First-principles data

Formula  System  Theory  Remark  Result
loss of one O atom from adsorbed N2O to the Mo(110) surface, leaving N2* and O*, at a chlorine precoverage of 8.9 atoms per nm²  1.12 nm² cell  RPBE//rev-vdW-DF2  the layer rearranges into a higher form than its reference, and a lower one may exist; an adsorbed state may be short-lived; the barrier may be far too high, as the path may not begin at the reactant's lowest pose; the reactant is unbound in this method, so this means little  intrinsic activation energy of the surface step, from the adsorbed reactant 0.59 eV
the reaction Ni(EtCp)2* → Ni(EtCp)* + (EtCp)* on Al/Ni-terminated NiAl(110) precovered with 21.9 Ni per nm²  1.64 nm² cell  RPBE//rev-vdW-DF2  the program warned about an electronic state; may include the slab's own magnetism; the path may rise further; only an estimate, as no saddle converged  intrinsic activation energy of the surface step, from the adsorbed reactant 1.46 eV
reaction Al(iPr-amd)I* → AlI* + iPr-amd* on Al/Cu-terminated θ-CuAl2(101)  iPr-amd: N,N'-diisopropylacetamidinate  rev-vdW-DF2  this method missed its lab check  intrinsic activation energy of the surface step, from the adsorbed reactant 1.20 eV
reaction (CH3)3CNH2* → CH3C(CH2)(CH3)NH2* + H* on Ru(0001) precovered with 1.3 DMBD per nm²  1.59 nm² cell, dmbd: 2,3-dimethylbutadiene  rev-vdW-DF2  this method missed its lab check on clean surfaces' barriers  intrinsic activation energy of the surface step, from the adsorbed reactant 0.61 eV
the reaction CoCp(CO)2* → Co(CO)2* + (Cp)* on Si-terminated CoSi2(111) precovered with 2.7 N(CH3)2 per nm²  1.49 nm² cell  rev-vdW-DF2  this method missed its lab check on clean surfaces' barriers; a lower path may have been missed; the saddle is mainly another motion than the bond's breaking; DFT didn't follow the whole path  intrinsic activation energy of the surface step, from the adsorbed reactant 1.04 eV; apparent activation barrier, referenced to the gas-phase reactant -0.17 eV
the reaction SiI2N(C(CH3)(NCH3))(CH3)* → Me-amd* + SiI2* on Ni/Si-terminated NiSi(010) (axes b < a < c)  Me-amd: N,N'-dimethylacetamidinate  optB88-vdW//rev-vdW-DF2  the same calculation in rev-vdW-DF2 missed its lab check  intrinsic activation energy of the surface step, from the adsorbed reactant 1.00 eV
CH3N(CH)CH3–H bond-breaking step CH3N(CH2)CH3* → CH3N(CH)CH3* + H* on Al-terminated D023-ZrAl3(110)  -  r2SCAN+rVV10//rev-vdW-DF2  the same calculation in rev-vdW-DF2 missed its lab check  intrinsic activation energy of the surface step, from the adsorbed reactant 1.47 eV
the reaction Al(CH3CH(CH2)CH3)Cl2* → Al(CH3CH(CH2)CH3)Cl* + Cl* on Al/Cu-terminated η2-CuAl(001) (axes b < c < a)  -  rev-vdW-DF2  this method missed its lab check  intrinsic activation energy of the surface step, from the adsorbed reactant 0.58 eV; apparent activation barrier, referenced to the gas-phase reactant -1.64 eV
reaction of 1,3-cyclohexadiene (chd*) to cyclo[CH2CHCHCHCHCH]* + H* on CH2CHCH2-covered Rh(111) with 3.0 CH2CHCH2 per nm²  1.01 nm² cell, chd: 1,3-cyclohexadiene  optB88-vdW//rev-vdW-DF2  the same calculation in rev-vdW-DF2 missed its lab check on clean surfaces' barriers; the layer rearranges into a higher form than its reference, and a lower one may exist; the barrier may be too high, as the path starts above the reactants' lowest state  intrinsic activation energy of the surface step, from the adsorbed reactant 0.42 eV
reaction N2H4* → 2 NH2* on Ir(111) precovered with 1.9 hfac per nm²  1.61 nm² cell, hfac: hexafluoroacetylacetonate  RPBE//rev-vdW-DF2  the barrier may be too low, as DFT didn't follow the whole path  intrinsic activation energy of the surface step, from the adsorbed reactant 0.41 eV